First-principles data

compound, symmetry, theory, result
In1 Te1, #12, r2SCAN + spin-orbit coupling, valence spin splitting 0.00 meV; valence spin splitting coefficient α 0.00 eV Å; conduction spin splitting 0.00 meV; conduction spin splitting coefficient α 0.00 eV Å
Ge1 O5 Sr1 Ti1, #14, r2SCAN + spin-orbit coupling, valence spin splitting 0.00 meV; valence spin splitting coefficient α 0.00 eV Å; conduction spin splitting 0.00 meV; conduction spin splitting coefficient α 0.00 eV Å
Ba1 O13 Ti6, #2, r2SCAN + spin-orbit coupling, valence spin splitting 0.00 meV; valence spin splitting coefficient α 0.00 eV Å; conduction spin splitting 0.00 meV; conduction spin splitting coefficient α 0.00 eV Å
Ga1 In3 Na4 O8, #166, r2SCAN + spin-orbit coupling, valence spin splitting 0.00 meV; valence spin splitting coefficient α 0.00 eV Å; conduction spin splitting 0.00 meV; conduction spin splitting coefficient α 0.00 eV Å
F8 K3 Nb1, #186, r2SCAN + spin-orbit coupling, valence spin splitting 0.00 meV; conduction spin splitting 0.00 meV
CsIn2Sn2Cl7, Imm2, r2SCAN + spin-orbit coupling, valence spin splitting 13 meV; conduction spin splitting 190 meV
Bi1 La1 O1 Te2, #129, r2SCAN + spin-orbit coupling, valence spin splitting 0.00 meV; valence spin splitting coefficient α 0.00 eV Å; conduction spin splitting 0.00 meV; conduction spin splitting coefficient α 0.00 eV Å
Al1 Rb3 Se3, #12, r2SCAN + spin-orbit coupling, valence spin splitting 0.00 meV; valence spin splitting coefficient α 0.00 eV Å; conduction spin splitting 0.00 meV; conduction spin splitting coefficient α 0.00 eV Å
Rb3 S4 Ta1, #62, r2SCAN + spin-orbit coupling, valence spin splitting 0.00 meV; valence spin splitting coefficient α 0.00 eV Å; conduction spin splitting 0.00 meV; conduction spin splitting coefficient α 0.00 eV Å
C24H32Br2N4O6, P-1, r2SCAN + spin-orbit coupling, valence spin splitting 0.00 meV; valence spin splitting coefficient α 0.00 eV Å; conduction spin splitting 0.00 meV; conduction spin splitting coefficient α 0.00 eV Å
Ca3 Na2 O6 Pb1, #12, r2SCAN + spin-orbit coupling, valence spin splitting 0.00 meV; valence spin splitting coefficient α 0.00 eV Å; conduction spin splitting 0.00 meV; conduction spin splitting coefficient α 0.00 eV Å
As2 O1 S1 Sr5, #123, r2SCAN + spin-orbit coupling, valence spin splitting 0.00 meV; valence spin splitting coefficient α 0.00 eV Å; conduction spin splitting 0.00 meV; conduction spin splitting coefficient α 0.00 eV Å
F6 Ge1 K2 Zn1, #148, r2SCAN + spin-orbit coupling, valence spin splitting 0.00 meV; valence spin splitting coefficient α 0.00 eV Å; conduction spin splitting 0.00 meV; conduction spin splitting coefficient α 0.00 eV Å
Cl6 Cs3 K2 Rb1, #12, r2SCAN + spin-orbit coupling, valence spin splitting 0.00 meV; valence spin splitting coefficient α 0.00 eV Å; conduction spin splitting 0.00 meV; conduction spin splitting coefficient α 0.00 eV Å
C13H20O2, #9, r2SCAN + spin-orbit coupling, valence spin splitting 0.00 meV; conduction spin splitting 0.00 meV
C8H15N3S, #2, r2SCAN + spin-orbit coupling, valence spin splitting 0.00 meV; valence spin splitting coefficient α 0.00 eV Å; conduction spin splitting 0.00 meV; conduction spin splitting coefficient α 0.00 eV Å
C15H14BrN, #9, r2SCAN + spin-orbit coupling, valence spin splitting 0.00 meV; conduction spin splitting 0.00 meV
Br2 Cl2 Pt1 Tl2, #25, r2SCAN + spin-orbit coupling, valence spin splitting 0.00 meV; valence spin splitting coefficient α 0.06 eV Å; conduction spin splitting 0.00 meV
Ba2 Bi1 O5 Rb1, #71, r2SCAN + spin-orbit coupling, valence spin splitting 0.00 meV; valence spin splitting coefficient α 0.00 eV Å; conduction spin splitting 0.00 meV; conduction spin splitting coefficient α 0.00 eV Å
C30H48O2, #2, r2SCAN + spin-orbit coupling, valence spin splitting 0.00 meV; valence spin splitting coefficient α 0.00 eV Å; conduction spin splitting 0.00 meV; conduction spin splitting coefficient α 0.00 eV Å
KSrBeCl5, C2/c, r2SCAN + spin-orbit coupling, valence spin splitting 0.00 meV; valence spin splitting coefficient α 0.00 eV Å; conduction spin splitting 0.00 meV; conduction spin splitting coefficient α 0.00 eV Å
C9H7ClN2O2, #2, r2SCAN + spin-orbit coupling, valence spin splitting 0.00 meV; valence spin splitting coefficient α 0.00 eV Å; conduction spin splitting 0.00 meV; conduction spin splitting coefficient α 0.00 eV Å
K4IBr2Cl, Imma, r2SCAN + spin-orbit coupling, valence spin splitting 0.00 meV; valence spin splitting coefficient α 0.00 eV Å; conduction spin splitting 0.00 meV; conduction spin splitting coefficient α 0.00 eV Å
perovskite YScO3, -, r2SCAN + spin-orbit coupling, valence spin splitting 0.00 meV; valence spin splitting coefficient α 0.00 eV Å; conduction spin splitting 0.00 meV; conduction spin splitting coefficient α 0.00 eV Å
RbK2PbCl5, Immm, r2SCAN + spin-orbit coupling, valence spin splitting 0.00 meV; valence spin splitting coefficient α 0.00 eV Å; conduction spin splitting 0.00 meV; conduction spin splitting coefficient α 0.00 eV Å
Na6TeO6, R-3, r2SCAN + spin-orbit coupling, valence spin splitting 0.00 meV; valence spin splitting coefficient α 0.00 eV Å; conduction spin splitting 0.00 meV; conduction spin splitting coefficient α 0.00 eV Å
Ca7 N9 Si2 Ta1, #11, r2SCAN + spin-orbit coupling, valence spin splitting 0.00 meV; valence spin splitting coefficient α 0.00 eV Å; conduction spin splitting 0.00 meV; conduction spin splitting coefficient α 0.00 eV Å
Bi2 Cl1 S4 Y1, #12, r2SCAN + spin-orbit coupling, valence spin splitting 0.00 meV; valence spin splitting coefficient α 0.00 eV Å; conduction spin splitting 0.00 meV; conduction spin splitting coefficient α 0.00 eV Å
C18H14BrNO2, #2, r2SCAN + spin-orbit coupling, valence spin splitting 0.00 meV; valence spin splitting coefficient α 0.00 eV Å; conduction spin splitting 0.00 meV; conduction spin splitting coefficient α 0.00 eV Å
Ca1 O5 Ti2, #63, r2SCAN + spin-orbit coupling, valence spin splitting 0.00 meV; valence spin splitting coefficient α 0.00 eV Å; conduction spin splitting 0.00 meV; conduction spin splitting coefficient α 0.00 eV Å
Hf3Ni4As4, I-42m, r2SCAN + spin-orbit coupling, valence spin splitting 0.00 meV; valence spin splitting coefficient α 0.09 eV Å; conduction spin splitting 0.00 meV; conduction spin splitting coefficient α 0.09 eV Å
AgTcO4Br, C2/m, r2SCAN + spin-orbit coupling, valence spin splitting 0.00 meV; valence spin splitting coefficient α 0.00 eV Å; conduction spin splitting 0.00 meV; conduction spin splitting coefficient α 0.00 eV Å